CaRuGa₂ (No. 166), Ir_Ru center, 1 in 8 by DFT (r2SCAN) → unit-cell edge length a 4.203 Å, lattice parameter c 15.73 Å, mean dopant–neighbour distance over the 6 closest atoms 2.524 Å, change in cell volume per atom -0.018 %
Ag₃AsO₄ (No. 218) by DFT (r2SCAN) (remark: doubtful: the average over energy may be far from the value at the Fermi level itself, and can even change the other way) → density of states within about 0.4 eV of the Fermi energy 0.223 states/eV per atom
LaSc₃Al₈ (No. 156), V_Al× center (next to 6 Al, 2 La and 4 Sc), 36-atom cell by DFT-PBEsol → density of states within about 0.4 eV of the Fermi energy 0.652 states/eV per atom
IrFe₈ (No. 139) by DFT (r2SCAN) (remark: doubtful: it relaxed to a cell whose proportions differ from the given one's by over 8%) → density of states within about 0.4 eV of the Fermi energy 0.682 states/eV per atom, spin polarization near EF -51.54 %, maximum spin magnetic moment on a single atom 2.940 Bohr magnetons